| compound | system | functional | remark | Arrhenius activation energy of the reaction from the adsorbed state at 250 °C [eV] | log10 k<sub>fwd</sub> (k<sub>fwd</sub> in s⁻¹, adsorbed reactant) at 250 °C | base-10 logarithm of the reverse rate coefficient in s⁻¹ at 250 °C | E<sub>a</sub>,des of the gaseous product at 250 °C (Arrhenius) [eV] | log10 of the first-order rate constant for desorption of the gaseous product in s⁻¹ at 250 °C | base-10 logarithm of the reactive sticking coefficient, 250 °C |
|---|---|---|---|---|---|---|---|---|---|
| methyl-terminated amorphous SiO<sub>2</sub> with residual OH (2.8 Si-CH<sub>3</sub> and 1.4 OH per nm²), a model of SiOCH | reaction Ru(tmm)(CO)3 → Ru(tmm)(CO)2* + CO (Ru(tmm)(CO)3 = tricarbonyl(trimethylenemethane)ruthenium) at a full inhibitor layer of (dimethylamino)trimethylsilane (bound by SiMe3(NMe2) + H* → SiC3H9* + C2H7N; 0.7 per nm²), 1.45 nm² cell, gas at 10 Pa | transition-state theory on optB88-vdW//r²SCAN+rVV10 | not checked against measurements; one patch of a glass that a learned potential made; the slab may have a lower form; with estimated vibrations | 1.80 | -4.3 | 10.6 | 0.28 | 11.3 | -15.9 |